Simulation summary

| crystal | system | method | remark | result |
|---|---|---|---|---|
| N₂_i molecule in a-In-Ga-Zn-O at an In:Ga:Zn atomic ratio of 5:1:6 | at a site beside a void where it rests at charge 0 as an N2 molecule, with N bonded to Zn at 2.43 Å, and N bonded to no metal, Fermi level at the conduction band minimum, against N2 gas | DFT-HSE06 | a learned potential made the glass; not checked against measurements; without dispersion; one site in one model | formation energy (charge 0) 0.90 eV |
| Ti(HI)NI₂ on the N/Ti-terminated (100) surface of TiN | - | optB88-vdW//rev-vdW-DF2 | the same calculation in rev-vdW-DF2 missed its lab check; a bond is so stretched that an adsorbate may be little more than its pieces | formation energy (against Ti(s), HI(g), NH3(g) and H2(g)) -5.53 eV |